We ran r2SCAN meta-GGA on MgPd2Zn2Ga2 in R-3m and found that its g(EF) is 0.22 per eV per atom.